Simulation summary

With r²SCAN, we obtain for Cs₂SeCl₄Br₂ (I4/mmm, #139) (-3% biaxial strain in the (001) plane) a theoretical electronic band gap of 2.4 eV. With HSE06, we obtain for VRuIrGa (F-43m, #216) a theoretical electronic band gap of 0.0 eV. With DSH, we obtain for AuS₂Cl (C222₁, #20) a theoretical electronic band gap of 2.0 eV. With PBEsol0+SOC, we obtain for Cu₂InAlS₃Se (P1, #1) a theoretical electronic band gap of 2.6 eV. With rev-vdW-DF2, we obtain for Na₆OPo₂ (P-3m1, #164) a theoretical electronic band gap of 0.7 eV. Calculations on Cs₂Hg₂Br₂I₃Cl (Pm, #6) with HSE06 yield a theoretical electronic band gap of 3.2 eV. Calculations on ordered GaTe₀.₂₅S₀.₇₅ (P3m1, #156) (-2.25% biaxial strain in the (0001) plane, other dimensions held) with r²SCAN+rVV10 yield a theoretical electronic band gap of 0.2 eV. Calculations on AuBGeO₄ (I-4, #82) (on the lattice of AgBGeO4) with r²SCAN0 yield a theoretical electronic band gap of 3.0 eV. With RS-DDH, we obtain for NaAg₂AlCl₆ (R3, #146) a theoretical electronic band gap of 5.5 eV. With LDA, we obtain for D019 MoIr₃ (+1.5% biaxial strain in the (0001) plane, other dimensions held) a theoretical electronic band gap of 0.0 eV. Calculations on YIn₄P₅ (I-4m2, #119) with HISS yield a theoretical electronic band gap of 1.8 eV. With HSE06+D3(BJ), we obtain for SrMnAs (P4/nmm, #129) (remark: not the ground state; doubtful: it relaxed to a cell whose proportions differ from the given one's by over 8%) a theoretical electronic band gap of 0.0 eV.